Computed values

At the r²SCAN+rVV10 level, the Sb<sub>4</sub>S<sub>3</sub> (11-26) surface (space group No. 166) (remark: perhaps lowered by a distortion) shows an E<sub>surf</sub> of 0.5 J/m².
According to r2SCAN, the NbIr<sub>5</sub> (131) surface (space group No. 65) has an E<sub>surf</sub> of 2.6 J/m².
At the r²SCAN+rVV10 level, the (20-1) surface of PdRh2Nb4Se12 (space group C2/m) shows an E<sub>surf</sub> of 0.2 J/m².
According to r2SCAN, the (111) surface of Sr2AgGe3 (space group Fmmm) has an E<sub>surf</sub> of 0.7 J/m².
At the r2SCAN level, the CaMg<sub>4</sub>Au<sub>2</sub> (701) surface (space group No. 136) shows an E<sub>surf</sub> of 0.9 J/m².
At the r2SCAN level, the (112) surface of ZrNiAu (space group I4mm) (no spin) shows an E<sub>surf</sub> of 1.8 J/m².
According to r2SCAN, the (112) surface of ScPt2Si (space group Cmcm) has an E<sub>surf</sub> of 1.7 J/m².
At the r2SCAN level, the (10-11) surface of Ti2NbO6 (space group P-31m) shows an E<sub>surf</sub> of 0.9 J/m².
According to r2SCAN, the (100) surface of K2Ti4O9 (space group C2/m) has an E<sub>surf</sub> of 0.3 J/m².
At the r2SCAN level, the ErCuPb (10-12) surface (space group No. 186) shows an E<sub>surf</sub> of 1.1 J/m².
At the r²SCAN+rVV10 level, the ZnBeSi<sub>2</sub>N<sub>4</sub> (101) surface (space group No. 82) (remark: may be polar) shows an E<sub>surf</sub> of 3.2 J/m².
At the r²SCAN+rVV10 level, the Y<sub>4</sub>Ga<sub>2</sub>O (103) surface (space group No. 139) shows an E<sub>surf</sub> of 1.3 J/m².
According to r2SCAN, the Tb<sub>6</sub>Ni<sub>2</sub>Ga (011) surface (space group No. 71) (spin-restricted) has an E<sub>surf</sub> of 1.1 J/m².
At the r²SCAN+U+rVV10 level, the Bi<sub>2</sub>NiO<sub>6</sub> (101) surface (space group No. 136) (remark: may be polar) shows an E<sub>surf</sub> of 1.3 J/m².
According to r2SCAN, the (100) surface of Na2CuTaSe4 (space group P-42m) has an E<sub>surf</sub> of 0.2 J/m².
At the r2SCAN level, the (211) surface of Mg4PtCu (space group I422) shows an E<sub>surf</sub> of 1.1 J/m².
According to r2SCAN, the BaSi2-type barium digermanide (100) surface has an E<sub>surf</sub> of 0.5 J/m².
According to r2SCAN, the Pt<sub>8</sub>Te (101) surface (space group No. 139) has an E<sub>surf</sub> of 1.2 J/m².
At the r²SCAN+rVV10 level, the CsBa<sub>3</sub>Ga<sub>5</sub>Se<sub>10</sub>Cl<sub>2</sub> (010) surface (space group No. 1) shows an E<sub>surf</sub> of 0.5 J/m².
According to r2SCAN, the Cu<sub>12</sub>VAs<sub>3</sub>S<sub>16</sub> (10-14) surface (space group No. 161) (remark: may be polar) has an E<sub>surf</sub> of 0.5 J/m².
According to r2SCAN, the (001) surface of Hf5ZrN3 (space group C2/m) has an E<sub>surf</sub> of 2.1 J/m².
According to r²SCAN+rVV10, the (131) surface of KNa3Ga4Se6 (space group C2/m) has an E<sub>surf</sub> of 0.5 J/m².
At the r²SCAN+rVV10 level, the Ga<sub>3</sub>AlP<sub>4</sub> (311) surface (space group No. 215) shows an E<sub>surf</sub> of 1.3 J/m².
At the r2SCAN level, the Ag<sub>2</sub>ZnIn<sub>2</sub>S<sub>5</sub> (30-2) surface (space group No. 5) shows an E<sub>surf</sub> of 0.5 J/m².
At the r2SCAN level, the Y<sub>2</sub>Rh<sub>2</sub>Zn (101) surface (space group No. 71) shows an E<sub>surf</sub> of 1.4 J/m².
According to r2SCAN, the Sm<sub>2</sub>Co<sub>5</sub>Ga<sub>2</sub> (11-20) surface (space group No. 166) has an E<sub>surf</sub> of 1.6 J/m².
At the r2SCAN level, the TbCoGe (201) surface (space group No. 62) shows an E<sub>surf</sub> of 1.5 J/m².
At the r2SCAN level, the Fe<sub>3</sub>Co<sub>4</sub>Ge<sub>2</sub> (01-13) surface (space group No. 164) shows an E<sub>surf</sub> of 2.3 J/m².
At the r²SCAN+rVV10 level, the NaGeP (10-10) surface (space group No. 186) shows an E<sub>surf</sub> of 0.8 J/m².
At the r2SCAN level, the (231) surface of Ta2V3Si3 (space group Ibam) shows an E<sub>surf</sub> of 2.6 J/m².
At the r2SCAN level, the Dy<sub>2</sub>Fe<sub>14</sub>Al<sub>3</sub> (11-23) surface (space group No. 166) shows an E<sub>surf</sub> of 1.9 J/m².
At the r2SCAN level, CsTmSiS4 (011) (space group P212121, orthorhombic) shows an E<sub>surf</sub> of 0.3 J/m².